Computed values

- tetragonal LaYAlGa [No. 119]: revTPSS (remark: doubtful: it includes the strain energy of another functional's geometry) mixing energy relative to LaYAl2 and LaYGa2 in the Fm-3m structure 10.66 meV/atom